Relaxed structures from a DFT study of interstitial Ga at the perfect screw dislocation in Si (Fd-3m)

They can include metastable forms and reference structures, such as a clean host or a free molecule. Learned potentials proposed many of the starting structures, and made any amorphous part.

The defect in the dipole's cell (GaSi576, charge +1), relaxed in r2SCAN:
577
Lattice="20.3435 -18.8596 1.9249 19.8426 18.8596 -1.9245 0 0 15.3992" pbc="T T T"
Si 28.889 9.815 -0.953
Si 13.284 8.969 -0.7
Si 26.656 9.072 -0.735
Si 13.278 6.612 -0.633
Si 15.504 9.771 -0.554
Si 24.411 13.015 -0.575
Si 17.762 5.875 -0.464
Si 24.439 5.924 -0.532
Si 19.979 6.684 -0.453
Si 19.974 9.04 -0.494
Si 22.194 9.847 -0.535
Si 15.506 12.128 -0.52
Si 22.19 12.205 -0.483
Si 17.724 12.934 -0.443
Si 17.788 3.522 -0.325
Si 17.705 15.289 -0.309
Si 19.915 16.106 -0.288
Si 15.729 0.361 -0.035
Si 39.058 0.389 0.007
Si 19.847 18.458 -0.042
Si 5.597 0.443 0.082
Si 32.56 0.367 0.054
Si 24.637 -3.507 0.392
Si 13.502 -2.812 0.358
Si 5.486 2.787 0.359
Si 34.542 3.488 0.414
Si 26.856 -2.7 0.542
Si 11.317 -3.702 0.644
Si 28.702 0.6 0.621
Si 32.32 2.693 0.573
Si 7.718 3.508 0.607
Si 11.305 -6.021 0.72
Si 7.71 5.883 0.701
Si 29.149 -6.667 0.836
Si 30.011 6.672 0.855
Si 30.021 9.032 0.924
Si 9.054 -6.685 1.046
Si 9.926 6.649 1.046
Si 9.927 9.012 0.965
Si 31.379 -5.942 1.191
Si 27.754 6.023 1.179
Si 12.167 9.742 1.191
Si 25.541 9.859 1.233
Si 31.388 -3.58 1.298
Si 12.203 2.677 1.346
Si 27.735 3.707 1.274
Si 14.411 5.838 1.336
Si 25.543 12.221 1.299
Si 6.764 -2.663 1.379
Si 16.632 6.643 1.436
Si 23.319 6.71 1.401
Si 16.629 8.999 1.386
Si 23.316 9.068 1.372
Si 18.848 9.805 1.43
Si 14.391 12.902 1.4
Si 4.545 -3.483 1.501
Si 33.608 -2.8 1.549
Si 25.556 2.793 1.539
Si 14.425 3.482 1.485
Si 21.1 5.905 1.478
Si 18.843 12.16 1.474
Si 21.059 12.969 1.465
Si 10.284 -0.55 1.602
Si 18.909 2.736 1.632
Si 21.119 3.549 1.608
Si 21.033 15.322 1.606
Si 25.479 0.432 1.85
Si 33.614 -0.457 1.939
Si 16.773 -0.433 1.946
Si 23.316 -0.382 1.918
Si 2.195 0.419 1.908
Si 12.403 0.353 1.88
Si 18.978 0.385 1.89
Si 6.678 -0.338 2.028
Si 35.797 0.368 1.965
Si 19.159 -16.12 2.186
Si 21.37 -15.304 2.204
Si 21.272 -3.541 2.204
Si 16.829 -2.785 2.18
Si 21.348 -12.949 2.334
Si 19.087 -6.7 2.336
Si 21.305 -5.894 2.345
Si 14.617 -3.589 2.287
Si 23.481 -2.723 2.25
Si 35.676 2.713 2.285
Si 4.361 3.574 2.285
Si 16.889 -12.213 2.379
Si 23.567 -12.147 2.407
Si 16.877 -9.857 2.426
Si 23.565 -9.79 2.438
Si 19.099 -9.055 2.381
Si 14.631 -5.944 2.419
Si 14.667 -13.012 2.477
Si 25.789 -6.627 2.509
Si 10.154 -2.773 2.511
Si 12.413 -9.089 2.626
Si 25.786 -8.983 2.574
Si 12.416 -6.74 2.631
Si 28.036 -3.489 2.577
Si 31.146 3.514 2.603
Si 28.026 -5.86 2.697
Si 8.813 2.866 2.653
Si 31.149 5.873 2.714
Si 8.711 0.561 2.932
Si 28.89 9.835 2.903
Si 7.934 -5.864 3.037
Si 28.7 0.649 3.036
Si 11.06 5.844 3.038
Si 32.524 -6.771 3.114
Si 28.887 2.953 3.148
Si 26.653 9.099 3.142
Si 7.946 -3.495 3.156
Si 30.245 -2.756 3.195
Si 11.061 3.479 3.18
Si 13.289 6.614 3.224
Si 26.642 6.751 3.152
Si 13.291 8.968 3.154
Si 24.428 5.942 3.327
Si 15.51 9.77 3.298
Si 22.191 9.84 3.312
Si 15.512 12.125 3.331
Si 24.408 13.003 3.265
Si 17.755 5.868 3.385
Si 19.974 6.678 3.394
Si 19.97 9.034 3.355
Si 22.188 12.197 3.364
Si 17.728 12.933 3.41
Si 34.727 -3.603 3.462
Si 3.398 -2.716 3.483
Si 15.561 2.699 3.471
Si 17.777 3.512 3.522
Si 24.433 3.586 3.452
Si 17.709 15.287 3.544
Si 36.938 -2.789 3.562
Si 22.226 2.773 3.558
Si 19.917 16.106 3.568
Si 3.243 -0.376 3.821
Si 20.071 -0.404 3.847
Si 36.928 -0.438 3.831
Si 26.685 -0.335 3.772
Si 15.602 0.356 3.824
Si 22.249 0.422 3.816
Si 19.863 18.455 3.846
Si 13.378 -0.459 3.928
Si 5.408 0.437 3.898
Si 32.507 0.373 3.898
Si 39.118 0.387 3.86
Si 22.494 -16.092 4.104
Si 18.046 -15.336 4.149
Si 17.944 -3.571 4.122
Si 20.151 -2.755 4.097
Si 30.382 -0.538 4.145
Si 24.625 -3.49 4.236
Si 13.49 -2.803 4.207
Si 5.473 2.794 4.21
Si 18.014 -12.982 4.283
Si 24.687 -12.932 4.335
Si 20.233 -12.176 4.27
Si 20.221 -9.82 4.309
Si 22.443 -9.018 4.348
Si 15.753 -6.724 4.333
Si 22.434 -6.66 4.295
Si 17.971 -5.924 4.255
Si 34.531 3.497 4.265
Si 13.541 -12.231 4.445
Si 15.758 -9.08 4.367
Si 24.655 -5.852 4.389
Si 26.843 -2.667 4.356
Si 32.31 2.697 4.414
Si 26.91 -12.152 4.504
Si 13.539 -9.88 4.506
Si 26.91 -9.798 4.514
Si 11.258 -3.524 4.458
Si 7.658 3.682 4.493
Si 11.266 -5.898 4.556
Si 7.669 6 4.566
Si 29.148 -6.692 4.681
Si 30.01 6.675 4.701
Si 29.14 -9.05 4.758
Si 9.931 9.015 4.812
Si 30.018 9.034 4.772
Si 9.05 -6.662 4.904
Si 9.922 6.659 4.89
Si 31.399 -6.024 5.003
Si 27.773 5.965 5.041
Si 12.169 9.742 5.046
Si 31.413 -3.699 5.059
Si 27.757 3.619 5.132
Si 25.525 9.887 5.091
Si 6.773 -2.694 5.201
Si 12.213 2.648 5.226
Si 14.41 5.828 5.194
Si 16.63 8.995 5.239
Si 23.309 9.074 5.226
Si 25.529 12.237 5.157
Si 14.39 12.901 5.246
Si 4.552 -3.5 5.34
Si 14.433 3.467 5.346
Si 21.091 5.911 5.332
Si 16.633 6.637 5.29
Si 23.307 6.718 5.257
Si 18.851 9.803 5.283
Si 18.848 12.159 5.326
Si 21.067 12.971 5.317
Si 33.597 -2.813 5.38
Si 25.551 2.806 5.38
Si 8.69 0.532 5.452
Si 18.899 2.738 5.483
Si 21.108 3.557 5.462
Si 21.044 15.327 5.457
Si 33.659 -0.456 5.726
Si 6.571 -0.371 5.734
Si 18.954 0.387 5.727
Si 25.569 0.454 5.658
Si 16.768 -0.434 5.755
Si 23.378 -0.372 5.753
Si 2.217 0.416 5.815
Si 35.829 0.362 5.786
Si 12.3 0.323 5.876
Si 19.174 -16.123 6.036
Si 16.822 -2.784 6.024
Si 21.383 -15.312 6.054
Si 14.613 -3.592 6.135
Si 21.273 -3.534 6.056
Si 23.482 -2.715 6.1
Si 35.681 2.703 6.12
Si 4.361 3.573 6.143
Si 21.356 -12.957 6.184
Si 16.887 -12.207 6.231
Si 19.099 -9.05 6.234
Si 19.088 -6.695 6.19
Si 21.306 -5.889 6.197
Si 14.665 -13.006 6.332
Si 23.574 -12.156 6.258
Si 16.878 -9.852 6.279
Si 23.564 -9.801 6.287
Si 25.78 -6.66 6.349
Si 14.631 -5.945 6.262
Si 12.407 -9.08 6.449
Si 25.79 -9.022 6.416
Si 12.408 -6.725 6.434
Si 27.998 -3.519 6.383
Si 8.821 2.755 6.361
Si 31.12 3.495 6.44
Si 28.006 -5.883 6.532
Si 10.164 -2.881 6.505
Si 30.351 -0.585 6.65
Si 31.134 5.863 6.56
Si 10.266 -0.576 6.782
Si 28.887 9.827 6.752
Si 7.917 -5.858 6.897
Si 30.244 -2.899 6.894
Si 11.042 5.845 6.883
Si 32.527 -6.775 6.962
Si 7.917 -3.494 7.035
Si 28.88 2.833 7.017
Si 11.03 3.477 7.004
Si 26.633 6.765 6.974
Si 13.284 8.968 7.009
Si 26.647 9.105 6.978
Si 13.279 6.61 7.074
Si 15.505 9.769 7.148
Si 24.413 13.012 7.132
Si 17.763 5.876 7.241
Si 24.427 5.943 7.173
Si 19.974 9.04 7.211
Si 22.195 9.847 7.17
Si 15.506 12.126 7.18
Si 22.191 12.205 7.221
Si 34.725 -3.603 7.294
Si 3.418 -2.72 7.33
Si 15.58 2.704 7.333
Si 24.434 3.59 7.3
Si 19.98 6.684 7.253
Si 17.724 12.932 7.259
Si 36.932 -2.79 7.41
Si 22.225 2.774 7.404
Si 17.789 3.522 7.381
Si 17.704 15.287 7.391
Si 19.914 16.105 7.414
Si 26.578 -0.384 7.642
Si 32.378 0.32 7.596
Si 22.248 0.421 7.639
Si 13.568 -0.451 7.749
Si 3.379 -0.377 7.691
Si 20.053 -0.402 7.687
Si 36.897 -0.441 7.68
Si 15.733 0.364 7.672
Si 39.079 0.388 7.712
Si 19.848 18.456 7.668
Si 5.602 0.442 7.786
Si 28.667 0.598 7.758
Si 20.149 -2.752 7.947
Si 22.493 -16.091 7.967
Si 18.047 -15.337 7.993
Si 17.939 -3.565 7.972
Si 18.015 -12.984 8.129
Si 20.233 -12.18 8.116
Si 22.43 -6.668 8.143
Si 17.964 -5.921 8.106
Si 24.619 -3.511 8.077
Si 13.504 -2.81 8.06
Si 5.487 2.786 8.061
Si 34.521 3.472 8.095
Si 24.689 -12.932 8.195
Si 20.221 -9.825 8.156
Si 15.752 -9.079 8.218
Si 22.442 -9.023 8.196
Si 15.745 -6.723 8.185
Si 24.651 -5.869 8.231
Si 26.833 -2.7 8.192
Si 32.298 2.65 8.217
Si 13.525 -12.222 8.293
Si 11.319 -3.698 8.345
Si 7.719 3.509 8.308
Si 26.904 -12.136 8.402
Si 13.524 -9.859 8.353
Si 26.905 -9.788 8.39
Si 11.307 -6.016 8.421
Si 7.711 5.883 8.402
Si 29.144 -6.693 8.519
Si 29.142 -9.052 8.608
Si 30.011 6.679 8.55
Si 30.021 9.037 8.625
Si 9.054 -6.676 8.748
Si 9.926 6.651 8.747
Si 9.926 9.014 8.666
Si 31.385 -5.994 8.833
Si 31.399 -3.656 8.853
Si 27.745 3.707 8.934
Si 27.756 6.024 8.869
Si 12.159 9.762 8.895
Si 12.203 2.678 9.049
Si 14.409 5.843 9.044
Si 25.543 9.86 8.954
Si 25.544 12.222 9.011
Si 6.765 -2.663 9.082
Si 16.631 6.645 9.139
Si 23.319 6.714 9.113
Si 16.627 9.001 9.09
Si 23.317 9.071 9.08
Si 18.847 9.806 9.134
Si 14.382 12.908 9.095
Si 4.546 -3.485 9.206
Si 33.59 -2.826 9.216
Si 25.563 2.805 9.219
Si 14.424 3.486 9.191
Si 21.102 5.907 9.187
Si 18.84 12.161 9.178
Si 21.057 12.969 9.168
Si 10.285 -0.548 9.303
Si 18.913 2.736 9.34
Si 21.123 3.551 9.321
Si 21.03 15.323 9.309
Si 33.534 -0.473 9.496
Si 25.473 0.443 9.51
Si 23.314 -0.38 9.609
Si 2.196 0.417 9.614
Si 12.403 0.355 9.583
Si 18.979 0.387 9.612
Si 35.742 0.356 9.607
Si 16.776 -0.432 9.658
Si 6.68 -0.339 9.732
Si 19.161 -16.121 9.887
Si 21.372 -15.305 9.907
Si 21.276 -3.541 9.905
Si 16.83 -2.784 9.886
Si 23.486 -2.721 9.946
Si 21.347 -12.951 10.035
Si 19.087 -6.701 10.037
Si 21.306 -5.894 10.045
Si 14.618 -3.588 9.99
Si 35.653 2.7 9.968
Si 4.362 3.576 9.987
Si 16.881 -12.22 10.076
Si 23.566 -12.151 10.108
Si 16.874 -9.861 10.126
Si 23.562 -9.794 10.138
Si 19.097 -9.057 10.081
Si 14.632 -5.943 10.121
Si 14.656 -13.024 10.168
Si 25.781 -6.641 10.201
Si 28.003 -3.525 10.222
Si 10.154 -2.771 10.213
Si 28.709 0.618 10.172
Si 12.413 -9.087 10.326
Si 25.782 -8.993 10.271
Si 12.417 -6.739 10.333
Si 31.154 3.492 10.252
Si 28.017 -5.886 10.378
Si 8.813 2.868 10.355
Si 31.151 5.856 10.399
Si 8.712 0.563 10.634
Si 28.894 9.827 10.607
Si 7.935 -5.863 10.742
Si 30.264 -2.942 10.737
Si 11.059 5.849 10.741
Si 32.507 -6.743 10.81
Si 28.919 2.863 10.756
Si 7.947 -3.495 10.859
Si 30.467 -0.643 10.9
Si 11.06 3.483 10.881
Si 13.284 6.631 10.927
Si 26.665 6.709 10.868
Si 13.28 8.992 10.861
Si 26.665 9.071 10.853
Si 24.44 5.931 11.031
Si 15.505 9.779 10.998
Si 22.19 9.841 11.017
Si 15.501 12.136 11.032
Si 24.407 13.005 10.971
Si 34.714 -3.596 11.144
Si 17.755 5.869 11.087
Si 19.974 6.679 11.099
Si 19.97 9.035 11.057
Si 22.187 12.198 11.067
Si 17.719 12.94 11.109
Si 3.396 -2.715 11.186
Si 15.562 2.697 11.172
Si 17.778 3.513 11.225
Si 24.461 3.576 11.154
Si 17.695 15.296 11.242
Si 36.925 -2.785 11.255
Si 26.797 -0.333 11.344
Si 22.249 2.767 11.263
Si 19.907 16.11 11.267
Si 3.243 -0.376 11.526
Si 36.866 -0.434 11.507
Si 15.6 0.355 11.53
Si 22.298 0.417 11.535
Si 32.51 0.361 11.522
Si 19.838 18.459 11.537
Si 13.376 -0.46 11.631
Si 20.105 -0.403 11.561
Si 5.408 0.438 11.601
Si 39.076 0.385 11.551
Si 22.495 -16.092 11.806
Si 18.029 -15.345 11.844
Si 17.951 -3.571 11.824
Si 20.163 -2.754 11.801
Si 24.65 -3.481 11.928
Si 13.489 -2.804 11.909
Si 5.474 2.796 11.911
Si 18.006 -12.988 11.98
Si 24.689 -12.93 12.035
Si 20.228 -12.179 11.969
Si 20.221 -9.821 12.008
Si 22.445 -9.015 12.048
Si 15.755 -6.726 12.033
Si 22.442 -6.655 11.994
Si 17.973 -5.925 11.956
Si 26.882 -2.653 12.025
Si 34.512 3.477 11.96
Si 13.539 -12.239 12.138
Si 15.757 -9.083 12.066
Si 24.668 -5.846 12.085
Si 32.276 2.678 12.093
Si 26.912 -12.148 12.205
Si 13.539 -9.886 12.204
Si 26.912 -9.792 12.215
Si 11.258 -3.526 12.16
Si 7.658 3.686 12.194
Si 11.266 -5.901 12.257
Si 7.67 6.006 12.267
Si 29.144 -6.677 12.378
Si 30.023 6.643 12.398
Si 29.141 -9.039 12.458
Si 9.929 9.029 12.515
Si 30.02 9.011 12.472
Si 9.051 -6.668 12.607
Si 9.922 6.67 12.591
Si 31.383 -5.971 12.709
Si 27.816 5.857 12.74
Si 31.401 -3.625 12.755
Si 27.831 3.463 12.846
Si 12.158 9.782 12.754
Si 25.53 9.875 12.79
Si 6.772 -2.693 12.902
Si 12.212 2.648 12.925
Si 14.408 5.83 12.89
Si 16.627 8.999 12.937
Si 23.313 9.067 12.926
Si 25.531 12.229 12.857
Si 4.551 -3.498 13.042
Si 14.431 3.468 13.043
Si 21.096 5.907 13.031
Si 16.629 6.64 12.988
Si 23.314 6.709 12.957
Si 18.848 9.807 12.981
Si 18.844 12.164 13.023
Si 14.383 12.914 12.952
Si 21.063 12.974 13.015
Si 33.601 -2.815 13.08
Ga 29.962 -0.291 13.102
Si 25.589 2.78 13.08
Si 8.69 0.533 13.153
Si 18.907 2.736 13.181
Si 21.119 3.552 13.161
Si 21.04 15.33 13.153
Si 25.741 0.439 13.342
Si 33.585 -0.47 13.431
Si 6.571 -0.37 13.434
Si 18.966 0.384 13.427
Si 16.777 -0.437 13.454
Si 23.495 -0.375 13.453
Si 2.2 0.418 13.509
Si 35.773 0.359 13.478
Si 12.296 0.323 13.575
Si 19.162 -16.124 13.732
Si 16.824 -2.787 13.723
Si 21.376 -15.312 13.751
Si 14.613 -3.596 13.834
Si 21.294 -3.53 13.755
Si 23.515 -2.717 13.803
Si 35.666 2.702 13.821
Si 4.359 3.576 13.841
Si 21.354 -12.956 13.882
Si 16.879 -12.217 13.929
Si 19.098 -9.052 13.933
Si 19.093 -6.695 13.89
Si 21.315 -5.887 13.896
Si 14.654 -13.021 14.028
Si 23.574 -12.152 13.957
Si 16.875 -9.858 13.978
Si 23.568 -9.795 13.987
Si 14.63 -5.95 13.961
Si 12.407 -9.092 14.149
Si 25.796 -9.01 14.117
Si 12.407 -6.734 14.134
Si 25.79 -6.644 14.053
Si 28.003 -3.481 14.103
Si 8.822 2.756 14.06
Si 28.019 -5.858 14.235
Si 10.163 -2.882 14.205
Si 31.12 3.453 14.17
Si 31.134 5.837 14.267
Si 10.264 -0.577 14.481
Si 7.917 -5.861 14.596
Si 11.042 5.846 14.58
Si 32.503 -6.719 14.685
Si 7.916 -3.496 14.735
Si 30.256 -2.903 14.673
Si 11.029 3.478 14.702
Si 26.654 6.72 14.654
Si 28.919 2.728 14.844
Si 34.715 -3.593 15.011
Si 3.414 -2.715 15.027
Si 15.579 2.701 15.026
Si 24.453 3.567 14.998
Si 36.924 -2.783 15.114
Si 22.239 2.766 15.099
Si 30.482 -0.634 15.301
Si 22.297 0.413 15.322
Si 13.565 -0.454 15.444
Si 3.373 -0.373 15.383
Si 20.085 -0.404 15.375
Si 26.676 -0.382 15.432
Si 36.865 -0.433 15.381
Si 20.156 -2.754 15.642
Si 22.49 -16.089 15.664
Si 18.037 -15.341 15.691
Si 17.943 -3.566 15.668
Si 18.011 -12.986 15.827
Si 20.23 -12.18 15.814
Si 22.436 -6.665 15.845
Si 17.965 -5.922 15.803
Si 24.691 -12.928 15.894
Si 20.222 -9.825 15.855
Si 15.75 -9.084 15.917
Si 22.444 -9.021 15.896
Si 15.745 -6.726 15.883
Si 24.658 -5.864 15.937
Si 13.524 -12.238 15.997
Si 26.906 -12.128 16.102
Si 13.521 -9.87 16.053
Si 26.909 -9.777 16.093
Si 29.145 -9.033 16.312
